First-principles data

crystal	system	functional	remark	binding energy (positive if bound) relative to interstitial H 4.7 Å into the amorphous HfO₂, Fermi level at the VBM of amorphous InGaZn₄O₇ [eV]	binding energy versus interstitial H 4.7 Å into amorphous HfO₂, positive if bound, E_F at the center of the a-InGaZn₄O₇ band gap [eV]	binding energy versus interstitial H 4.7 Å into amorphous HfO₂, positive if bound, n-type limit with E_F at the a-InGaZn₄O₇ CBM [eV]
near-interfacial V_O defect with one H atom added, a-HfO₂ on a-InGaZn₄O₇	0.2 Å into the a-HfO₂ from interface 1	HSE06	one site in one model; the defect moves or rebonds away from this site; a lower structure may be missing; the passivant doesn't stay bonded at the defect; includes a wider rearrangement of the stack; not checked against measurements	-1.13	-1.13	-1.13